First-principles data

gaseous ReF3 was studied in PBE0-D3(BJ), where its dipole moment equals 0.00 D, its highest occupied molecular orbital (HOMO) energy equals -6.45 eV, its calculated HOMO–LUMO gap equals 3.82 eV, its E_ZPE equals 16.5 kJ/mol, its standard molar entropy at 298 K equals 312 J/(mol K) and its harmonic frequency of the mode with the highest IR intensity equals 742 cm⁻¹.
gaseous IrH2(EtCp) was studied in ωB97X-D3(BJ), where its dipole moment equals 3.31 D.
Within scalar-relativistic r²SCAN, the N–Sb pair (neutral atoms, isolated) (lowest state identified, negative values mean the antimony end is negative) is found to have an electric dipole moment at an internuclear distance of 0.15 Å of -0.96 D, an electric dipole moment at an internuclear distance of 0.2 Å of -1.29 D, an electric dipole moment at an internuclear distance of 0.25 Å of -1.90 D, an electric dipole moment at an internuclear distance of 0.3 Å of -2.24 D, an electric dipole moment at an internuclear distance of 0.35 Å of -2.79 D and an electric dipole moment at an internuclear distance of 0.4 Å of -3.45 D.
an isolated pair of neutral P and Pd atoms (lowest electronic state found, positive if the Pd end is positive) was studied in scalar-relativistic r²SCAN, where its electric dipole moment at an internuclear distance of 2 Å equals 2.34 D.
Within ωB97M-V without VV10//ωB97X-D3(BJ), gaseous GaH(AsH3) (name: (arsine)hydridogallium) is found to have a dipole moment of 1.69 D.
gaseous GeH3(CF3) (name: (trifluoromethyl)germane) was studied in ωB97M-V without VV10//ωB97X-D3(BJ), where its dipole moment equals 2.36 D.
Within scalar-relativistic r²SCAN, the Al–As pair (neutral atoms, isolated) (lowest state identified, negative values mean the arsenic end is negative) is found to have an electric dipole moment at an internuclear distance of 1.8 Å of -3.09 D, an electric dipole moment at an internuclear distance of 2 Å of -1.78 D and an electric dipole moment at an internuclear distance of 2.2 Å of -2.07 D.
Within ωB97X-D3(BJ), gaseous MoO2(SiH2Cl)Cl (remark: a species has a lower, rearranged form) is found to have a dipole moment of 1.44 D.
gaseous cyclo[CHCHCHCHNH] was studied in ωB97X-D3(BJ), where its dipole moment equals 1.93 D.
Within ωB97M-V without VV10//ωB97X-D3(BJ), gaseous Mo(CO)3 (name: tricarbonylmolybdenum) is found to have a dipole moment of 6.27 D.
gaseous Rh(chd)Cl (chd: 1,3-cyclohexadiene) was studied in ωB97X-D3(BJ), where its dipole moment equals 5.75 D.
gaseous PtCl2 was studied in PBE0-D3(BJ) (remark: spin-orbit coupling is treated only roughly), where its dipole moment equals 0.00 D, its highest occupied molecular orbital (HOMO) energy equals -8.42 eV, its calculated HOMO–LUMO gap equals 3.24 eV, its E_ZPE equals 6.0 kJ/mol, its standard molar entropy at 298 K equals 286 J/(mol K) and its harmonic frequency of the mode with the highest IR intensity equals 436 cm⁻¹.
Within scalar-relativistic r²SCAN, the W–Hg pair (neutral atoms, isolated) (lowest state identified, negative values mean the mercury end is negative) is found to have an electric dipole moment at an internuclear distance of 1.6 Å of 0.09 D, an electric dipole moment at an internuclear distance of 1.8 Å of 0.95 D, an electric dipole moment at an internuclear distance of 2 Å of -0.37 D, an electric dipole moment at an internuclear distance of 2.2 Å of -0.40 D, an electric dipole moment at an internuclear distance of 2.4 Å of -0.37 D and an electric dipole moment at an internuclear distance of 2.6 Å of -0.30 D.
Within ωB97M-V without VV10//ωB97X-D3(BJ), gaseous Al(vinyl)Cl (name: chloro(vinyl)aluminium) is found to have a dipole moment of 1.97 D.
gaseous Ru(cymene)(chd) (chd: 1,3-cyclohexadiene, cymene: p-cymene) was studied in PBE0-D3(BJ), where its electric dipole moment equals 2.15 D, its highest occupied molecular orbital energy equals -5.27 eV, its calculated HOMO-LUMO gap equals 5.02 eV, its ZPVE equals 891.3 kJ/mol and its standard molar entropy at 298 K equals 537 J/(mol K).
Within scalar-relativistic r²SCAN, an isolated pair of neutral Al and Xe atoms (lowest electronic state found, positive if the Xe end is positive) is found to have an electric dipole moment at an internuclear distance of 0.6 Å of 3.06 D, an electric dipole moment at an internuclear distance of 0.7 Å of 3.31 D, an electric dipole moment at an internuclear distance of 0.8 Å of 4.54 D, an electric dipole moment at an internuclear distance of 0.9 Å of 5.00 D, an electric dipole moment at an internuclear distance of 1 Å of 5.07 D and an electric dipole moment at an internuclear distance of 1.1 Å of 4.96 D.
the Be–Ar pair (neutral atoms, isolated) (lowest state identified, negative values mean the argon end is negative) was studied in scalar-relativistic r²SCAN, where its electric dipole moment at an internuclear distance of 0.3 Å equals -3.75 D, its electric dipole moment at an internuclear distance of 0.35 Å equals -3.37 D, its electric dipole moment at an internuclear distance of 0.4 Å equals -3.05 D, its electric dipole moment at an internuclear distance of 0.45 Å equals -2.78 D, its electric dipole moment at an internuclear distance of 0.5 Å equals -2.56 D and its electric dipole moment at an internuclear distance of 0.6 Å equals 1.30 D.
gaseous SeH(NH2) was studied in PBE0-D3(BJ), where its dipole moment equals 1.78 D, its highest occupied molecular orbital (HOMO) energy equals -6.77 eV, its calculated HOMO–LUMO gap equals 6.01 eV, its E_ZPE equals 89.1 kJ/mol, its standard molar entropy at 298 K equals 260 J/(mol K) and its harmonic frequency of the mode with the highest IR intensity equals 588 cm⁻¹.
Within ωB97X-D3(BJ), gaseous Al(HCOO)(CH3)Cl is found to have a dipole moment of 2.91 D.
gaseous AlCl2(NiPr2) (name: dichloro(diisopropylamido)aluminium) was studied in ωB97M-V without VV10//ωB97X-D3(BJ), where its dipole moment equals 2.75 D.
Within ωB97M-V without VV10//ωB97X-D3(BJ), gaseous GeH(GeH3) (name: (germyl)hydridogermanium) is found to have a dipole moment of 0.77 D.
Within PBE0-D3(BJ), gaseous Ga(GeH3)Cl2 is found to have a dipole moment of 2.84 D, a highest occupied molecular orbital (HOMO) energy of -8.37 eV, a calculated HOMO–LUMO gap of 6.45 eV, an E_ZPE of 67.7 kJ/mol, a standard molar entropy at 298 K of 384 J/(mol K) and a harmonic frequency of the mode with the highest IR intensity of 772 cm⁻¹.
the K–Cr pair (neutral atoms, isolated) (lowest state identified, negative values mean the chromium end is negative) was studied in scalar-relativistic r²SCAN, where its electric dipole moment at an internuclear distance of 1.1 Å equals 1.06 D, its electric dipole moment at an internuclear distance of 1.2 Å equals 0.81 D, its electric dipole moment at an internuclear distance of 1.3 Å equals 0.18 D, its electric dipole moment at an internuclear distance of 1.4 Å equals -0.60 D, its electric dipole moment at an internuclear distance of 1.5 Å equals -4.97 D and its electric dipole moment at an internuclear distance of 1.6 Å equals -5.17 D.
the Zn–Mo pair (neutral atoms, isolated) (lowest state identified, negative values mean the molybdenum end is negative) was studied in scalar-relativistic r²SCAN, where its electric dipole moment at an internuclear distance of 0.3 Å equals -0.98 D, its electric dipole moment at an internuclear distance of 0.35 Å equals 2.66 D, its electric dipole moment at an internuclear distance of 0.4 Å equals 4.92 D, its electric dipole moment at an internuclear distance of 0.45 Å equals 4.47 D, its electric dipole moment at an internuclear distance of 0.5 Å equals 3.63 D and its electric dipole moment at an internuclear distance of 0.6 Å equals 3.51 D.
an isolated pair of neutral Ar and V atoms (lowest electronic state found, positive if the V end is positive) was studied in scalar-relativistic r²SCAN, where its electric dipole moment at an internuclear distance of 1.8 Å equals -1.25 D, its electric dipole moment at an internuclear distance of 2 Å equals -1.72 D, its electric dipole moment at an internuclear distance of 2.2 Å equals -1.91 D, its electric dipole moment at an internuclear distance of 2.4 Å equals -1.87 D, its electric dipole moment at an internuclear distance of 2.6 Å equals -1.65 D and its electric dipole moment at an internuclear distance of 2.8 Å equals -1.36 D.
Within scalar-relativistic r²SCAN, the Cr–Sn pair (neutral atoms, isolated) (lowest state identified, negative values mean the tin end is negative) is found to have an electric dipole moment at an internuclear distance of 1.3 Å of -2.15 D, an electric dipole moment at an internuclear distance of 1.4 Å of -0.33 D, an electric dipole moment at an internuclear distance of 1.5 Å of -0.75 D, an electric dipole moment at an internuclear distance of 1.6 Å of -1.15 D, an electric dipole moment at an internuclear distance of 1.8 Å of -1.81 D and an electric dipole moment at an internuclear distance of 2 Å of -2.34 D.
an isolated pair of neutral Ne and Cl atoms (lowest electronic state found, positive if the Cl end is positive) was studied in scalar-relativistic r²SCAN, where its electric dipole moment at an internuclear distance of 0.9 Å equals -1.84 D, its electric dipole moment at an internuclear distance of 1 Å equals -1.74 D, its electric dipole moment at an internuclear distance of 1.1 Å equals -1.89 D, its electric dipole moment at an internuclear distance of 1.2 Å equals -2.39 D, its electric dipole moment at an internuclear distance of 1.3 Å equals -2.94 D and its electric dipole moment at an internuclear distance of 1.4 Å equals -2.94 D.
an isolated pair of neutral Tc and Au atoms (lowest electronic state found, positive if the Au end is positive) was studied in scalar-relativistic r²SCAN, where its electric dipole moment at an internuclear distance of 0.9 Å equals -3.80 D, its electric dipole moment at an internuclear distance of 1 Å equals -4.00 D, its electric dipole moment at an internuclear distance of 1.1 Å equals -4.25 D, its electric dipole moment at an internuclear distance of 1.2 Å equals -4.60 D, its electric dipole moment at an internuclear distance of 1.3 Å equals -0.11 D and its electric dipole moment at an internuclear distance of 1.4 Å equals -0.12 D.
gaseous SnMe3(OAc) (name: (acetato)trimethyltin) was studied in ωB97M-V without VV10//ωB97X-D3(BJ), where its dipole moment equals 1.47 D.
Within ωB97M-V without VV10//ωB97X-D3(BJ), gaseous Ir(CO)4 (name: tetracarbonyliridium) is found to have a dipole moment of 0.00 D.
Within PBE0-D3(BJ), gaseous BaF2 is found to have a dipole moment of 6.60 D, a highest occupied molecular orbital (HOMO) energy of -8.32 eV, a calculated HOMO–LUMO gap of 7.00 eV, an E_ZPE of 5.8 kJ/mol, a standard molar entropy at 298 K of 293 J/(mol K) and a harmonic frequency of the mode with the highest IR intensity of 428 cm⁻¹.
Within ωB97M-V without VV10//ωB97X-D3(BJ), gaseous InMe2(SH) (name: dimethyl(sulfanyl)indium) is found to have a dipole moment of 2.44 D.